| formula | space group | case | functional | result |
|---|---|---|---|---|
| Mo2RuAl5 | P4/mmm | neutral Al vacancy (next to 8 Al and 4 Mo), 32-atom cell | TPSS | density of states within about 0.4 eV of the Fermi level 0.716 states/eV per atom |
| GaIrRuCr | - | (110) thin film, ≈10 Å thick, Cr → V substitution at the outermost Cr sites | r²SCAN | density of states within about 0.2 eV of the Fermi level 0.427 states/eV per atom; spin polarisation near the Fermi level 0.50 %; largest spin moment on one atom 2.393 μB |